cubic perovskite CsSnCl3
functional: DFT (r2SCAN)
formation energy per atom: -1.64 eV per atom

LaPO4 in P21/c
functional: DFT (PBEsol)
remark: of the electrons alone, at long wavelengths
refractive index: 1.90
birefringence Δn: 0.0645
lab value: refractive index 1.787 (monazite, at 589 nm, middle principal value)